Calculated properties

According to r2SCAN, a (110) slab of Co3 In2 O8 (C2/m, #12) (4.9 Å film) has an avg. NN distance rNN of 1.861 Å, a height difference between the highest and lowest nuclei in the film of 3.824 Å and a smallest interatomic separation of 1.722 Å.

Experiment gives Mg0.5Zn0.5O (alloy) a band gap of 4.5 eV (film, metastable solid solution). According to HSE06, N_O (next to 4 Mg and 2 Zn) in Mg1 O2 Zn1 (P2/m, #10) (1 in 16) has a calculated largest Eg near the Fermi energy of 2.473 eV, a calculated highest occupied to lowest unoccupied eigenvalue gap of 0.000 eV, a net spin magnetisation per cell of 1 μB and a max. atomic spin moment ms of 0.461 μB.

According to SOGGA, Ni_Au (4-fold site) in Au7 Ge2 In1 (I4/mmm, #139) (7.14% Ni) has a density of states within about 0.4 eV of the Fermi energy of 0.373 states/eV per atom.

According to HSE06, As2 Cr3 Fe3 Ge1 (P-62m, #189) has a density of states within about 0.2 eV of the Fermi energy of 0.246 states/eV per atom, an electron spin polarization in an energy window around EF of -28.77 % and a max. atomic spin moment ms of 3.204 μB.

At the r2SCAN level, As substituting for P in Sc6P2Te3S (P-1) (1 in 6) shows a unit-cell edge length a of 3.902 Å, a lattice constant b of 8.011 Å, a cell parameter along the c axis of 8.911 Å, an average distance from the impurity site to the 6 nearest atoms of 2.690 Å and a per-atom volume change ΔV/V0 of 0.535 %.

At the r2SCAN level, the (10-10) surface of Sc3RhPd2Ga3 (P-62m) (12.6 Å film) shows an avg. NN distance rNN of 2.640 Å, a height difference between the highest and lowest nuclei in the film of 10.81 Å and a smallest interatomic separation of 2.590 Å.

At the r²SCAN+rVV10 level, Cu_Co (next to 8 Co and 4 Ir) in Co5 Ir3 (I4/mmm, #139) (1 in 20) shows a density of states within about 0.4 eV of the Fermi energy of 0.991 states/eV per atom, an electron spin polarization in an energy window around EF of -37.32 %, a net spin magnetisation per cell of 47.2 μB and a max. atomic spin moment ms of 2.104 μB.

According to HSEsol, Au5 Pd1 V2 (I4/mmm, #139) has a magnetic moment per atom of 0.8 Bohr magnetons per atom.

At the r2SCAN level, Al1 As12 Ga11 In4 Sb4 (P3m1, #156) shows a unit-cell edge length a of 8.323 Å and a cell parameter along the c axis of 13.75 Å.

According to r²SCAN+SOC, a vanadium substitutional on Hf (site 1 of 2) in C5 Hf4 Zr2 (R-3m, #166) (1 in 12) (remark: doubtful: it includes the strain energy of another functional's geometry) has an energy of substitution of -0.1 eV.

At the r²SCAN+SOC level, Sc13Ag13S2O24 (P-1) (far pair) (remark: doubtful: it includes the strain energy of another functional's geometry) shows an energy change ΔE on forming the pair from isolated defects of -0.380 eV.

At the r2SCAN level, S2 Se1 Y2 (Immm, #71) shows an E_form of -2.4 eV atom⁻¹.

At the WC level, neutral V_Sb in As2 Ga4 P1 Sb1 (P-4m2, #115) (32-atom cell, from the pure elements) (remark: doubtful: it includes the strain energy of another functional's geometry) shows a formation energy E_f of 2.5 eV.

According to SevenNet-l3i5 (machine-learned potential), In3 Rh1 Sn2 Sr3 (P-62m, #189) has a V/N of 28 Å³ per atom.

According to PBEsol, a (001)-oriented film of Al1 Se2 Y3 (about 13 Å thick (on the ordered crystal's own axes), with Sc for the outermost Y) has a calculated band gap of 0.0 eV.

At the PBEsol level, Al1 Ga4 In1 Rb4 (Imm2, #44) shows a ΔE_mix vs. Imm2 Rb4Al5In and Imm2 Rb4InGa5 of -8.309 meV/atom.

According to PBEsol, neutral V_Ca in Ag2 Ba2 Ca1 S4 (C2/m, #12) (36-atom cell) has an average displacement of first-nearest-neighbor atoms away from the defect site of 0.164 Å and a maximum atomic displacement in the host lattice of 0.455 Å.

According to r2SCAN, a (110) slab of Ge1 Pt8 (I4/mmm, #139) (11.7 Å film) has a surface energy σ of 2.0 J/m2.

At the r2SCAN level, Sr3Au2Sn2Pb2 (Cm) shows an E_form of -0.7 eV atom⁻¹.

At the r2SCAN level, Bi1 In2 O5 (C2/c, #15) shows a smallest interatomic separation of 2.073 Å.

According to PBEsol, a (101) slab of Au2 In1 (I4/mcm, #140) (13.6 Å film) has a surface energy σ of 0.9 J/m2.

According to LDA, In7 Y1 (Fm-3m, #225) has a density of states within about 0.4 eV of the Fermi energy of 0.489 states/eV per atom.

According to PBEsol, a (110) slab of H6 Ir1 Na1 Ra1 (F-43m, #216) (5.6 Å film) has an electron affinity χ of 1.2 eV.

At the r2SCAN level, Ag7 Cu2 (P-3m1, #164) shows a density of states within about 0.4 eV of the Fermi energy of 0.263 states/eV per atom.